Calculated properties

Q: What does LDA give for KRbU2O6 (space group Fm-3m)?
A: The magnetic moment per atom is 0.2 μB/atom.